DFT results

At the PBEsol level, BaLa2Ag3 (P4/mmm) shows a mean atomic volume of 28.2 Å3/atom.
At the HSE06 level, GaSiTi6 (P-6m2) shows a mean atomic volume of 15.7 Å3/atom.
At the PBEsol level, Ga2B2As2PSb (P2) shows a mean atomic volume of 18.3 Å3/atom.
According to PBEsol, TiNbVBi (I4/mmm) has a density of states within about 0.2 eV of the Fermi energy of 0.752 states/eV per atom.
According to PBEsol, PPd2 (Fm-3m) (on the lattice of Cu2P) has a ρ(300 K) of 13.6 μΩ-cm.
At the r2SCAN level, As2B5Bi2Sb (R3m) (-1% biaxial strain in the (0001) plane) (remark: without LO-TO splitting) shows a highest Γ-point phonon frequency of 674 cm^-1.
According to PET-OMat-S (machine-learned potential), LaNiBi (P63/mmc) has a Voigt–Reuss–Hill shear modulus of 24.36 GPa, a VRH Young's modulus of 65.55 GPa, an elastic tensor component C11 of 113.8 GPa, an elastic tensor component C12 of 84.94 GPa, an elastic tensor component C13 of 43.91 GPa and an elastic tensor component C33 of 86.64 GPa.
According to HSE06, LuO2 (P-1) (on the lattice of YO2) has a density of states within about 0.2 eV of the Fermi energy of 0.163 states/eV per atom.